DFT results

* Sc2AgGa in Fm-3m, neutral Ga-on-Ag antisite, 32-atom cell: TM density of states within about 0.4 eV of the Fermi energy 0.764 states/eV per atom
* PtNi3Al4 in I4/mmm, No. 139, neutral vacant Ni site (next to 8 Al, 5 Ni and 1 Pt), 32-atom supercell, elemental reference states: hybrid DFT (HSE06) (remark: doubtful: it includes the strain energy of another functional's geometry) formation enthalpy 1.2 eV